Task: estimate the GGA-PBEsol result for orthorhombic CdPb2SSe2 [Imm2] (remark: without LO-TO splitting).
Answer: ω_max(Γ) 190 cm^-1

Task: estimate the PET-OMAD-S (machine-learned potential) result for Pb substituting for In in Pd3Cu3In2 [Pmmm] (1 in 8).
Answer: substitution energy E_sub 1.1 eV

Task: estimate the PBE0-1/3+SOC result for the neutral Te vacancy (VTe) in orthorhombic AuAsTe [Pca21] (24-atom supercell).
Answer: calculated maximum gap around the Fermi energy 0.894 eV and calculated energy gap between occupied and unoccupied states 0.894 eV

Task: estimate the GGA-PBEsol result for substitutional S on the Se site (SSe) in cubic Na3PSe4 (substitution level 1/16).
Answer: substitution energy E_sub -0.3 eV

Q: What does HSE give for tetragonal BiZnTi(001) surface [I4/mmm] (film thickness 13.7 Å) (remark: doubtful: it includes the strain energy of another functional's geometry)?
A: The γ_surf is 0.3 J/m2.

Q: What does r²SCAN give for K7RbPd4S4Se4 [P1]?
A: The E_form is -1.1 eV atom⁻¹.

Task: estimate the GGA-PBEsol result for Si substituting for P (site 2 of 4) in InAl5P4Sb2 [P1] (1 in 12).
Answer: substitution energy E_sub 1.5 eV

Q: What does HSEsol give for tetragonal ZnScMg2(110) surface [P4mm] (film thickness 8.9 Å) (remark: doubtful)?
A: The density of states within about 0.2 eV of the Fermi energy is 0.550 states/eV per atom.

Task: estimate the HSE result for a neutral Sb-on-Ga antisite defect (SbGa) (site 1 of 6) in monoclinic Ga6InP3Sb4 [Cm] (42-atom supercell).
Answer: calculated energy gap between occupied and unoccupied states 0.036 eV

Task: estimate the GGA-PBEsol result for monoclinic InAlGa8As2P8 [C2].
Answer: alloy formation enthalpy from the Imm2 parent compounds Ga4AlAsP4 and Ga4InAsP4 -0.726 meV per atom and direction-averaged hole mass mh (harmonic mean) 0.197 m₀

Q: What does r²SCAN+rVV10 give for triclinic Mo2TiWTe8 [P1]?
A: The a-axis lattice constant is 3.575 Å, the b is 6.232 Å and the cell length c is 14.47 Å.

Q: What does MS-PBEl give for orthorhombic CaSr7Sb2As2 [Imma] (well-separated dopants) (remark: doubtful: it includes the strain energy of another functional's geometry)?
A: The pair interaction energy E_int (negative values indicate attraction) is -0.029 eV.

Q: What does SCAN+rVV10 give for AlIn2Ga5As7Sb [Pm] (remark: doubtful: it includes the strain energy of another functional's geometry)?
A: The alloy formation enthalpy from the Pm parent compounds In3Ga5As7Sb and Al3Ga5As7Sb is 7.453 meV per atom.

Task: estimate the PBEsol+D3(BJ) result for rhombohedral Al3Cu4(11-20) surface [R3m] (film thickness 6.8 Å) (remark: doubtful: it includes the strain energy of another functional's geometry).
Answer: γ_surf 2.0 J/m2

Task: estimate the WC result for HfCoSn [P-62c].
Answer: density of states within about 0.4 eV of the Fermi energy 0.456 states/eV per atom

Task: estimate the r²SCAN result for substitutional Zr on the Ti site (ZrTi) in tetragonal Co3Ru3WTi [P4mm] (substitution level 1/4).
Answer: a-axis lattice constant 3.714 Å, cell length c 7.449 Å, mean dopant-site bond length (CN = 12) 2.723 Å and lattice volume change on a per-atom basis 1.296 %

Task: estimate the r²SCAN result for a sheet of TiMnS4 [P2/m] (2 layers).
Answer: EA 5.9 eV

Task: estimate the SOGGA result for YRhZnCd3 [R3m].
Answer: compression modulus 107 GPa

Q: What does r²SCAN give for substitutional vanadium on the Ta site (14-fold site) in rhombohedral Al6MnTa6 [R-3m] (substitution level 1/24) (remark: not the ground state)?
A: The substitution energy E_sub is 0.1 eV.

Task: estimate the DFT-LDA result for the neutral C vacancy (VC) in rhombohedral CrRbC2O6 [R-3] (40-atom supercell).
Answer: total magnetization of the cell 8 μB and highest spin moment of any atom 2.990 μB

Q: What does r²SCAN+rVV10 give for SnMoS3Se [C2/m]?
A: The density of states within about 0.4 eV of the Fermi energy is 0.409 states/eV per atom.

Task: estimate the HSE result for the neutral S vacancy (VS) (site 6 of 7) in a sheet of Mo3Nb2S7Se3 (30-atom supercell) (remark: doubtful).
Answer: ionisation energy 6.3 eV

Task: estimate the HSE result for monoclinic Al3Ru5Ti2(110) surface [P2/m] (film thickness 8.3 Å) (remark: doubtful: it includes the strain energy of another functional's geometry).
Answer: γ_surf 3.0 J/m2

Task: estimate the HSE result for Tl3WO3F3 [R3] (remark: doubtful: it relaxed to a cell whose proportions differ from the given one's by over 8%).
Answer: E_form -1.9 eV atom⁻¹